Simulation summary

| crystal | system | theory | smallest separation between oxygen in the molecule and hydrogen in the sheet [Å] | longest O-H bond length in the molecule [Å] | maximum atomic displacement in the sheet [Å] | magnetic moment from the integrated net spin density [μB] |
|---|---|---|---|---|---|---|
| one H2O molecule on free-standing monolayer h-BN with a triangular nine-atom hole (six B and three N) whose 9 rim atoms each carry one H | in its physisorption well on the way in | r2SCAN+rVV10 | 2.38 | 0.975 | 0.23 | 0.00 |